Computed values

HSE predicts that Nb on Mo's site beside a vacancy of S in free-standing monolayer 2H-MoS2 (remark: a lower bound, as the guest's own compounds aren't counted; not checked against measurements) has a formation energy of the neutral defect under Mo-rich conditions, with μ_Nb referenced to bcc Nb of 0.82 eV and a formation energy of the neutral defect under S-rich conditions, with μ_Nb referenced to bcc Nb of -0.64 eV.
r2SCAN+rVV10 gives C_Se point defect in suspended monolayer 2H-WSe2 (remark: not checked against measurements) a formation energy when neutral (from graphite and solid Se) of 3.11 eV.